{"compound": "intralayer interstitial Se_i in unsupported monolayer GaSe", "method": "r²SCAN+rVV10", "remark": "not checked against measurements", "charge-neutral formation energy relative to the elemental solid of Se [eV]": 0.68, "formation energy at q = 0 under gallium-rich conditions [eV]": 1.94, "formation energy at q = 0 under selenium-rich conditions [eV]": 0.68}
{"compound": "amorphous oxide with a metal composition of In:Ga:Zn = 2:1:1", "system": "Zn atom (bonded to 4 O at 1.89 to 2.20 Å), quenched structure 4, no defects", "method": "HSE06 on r²SCAN geometries", "remark": "such values missed their lab check; a learned potential made the glass", "⁶⁷Zn C_Q [MHz]": 28.6}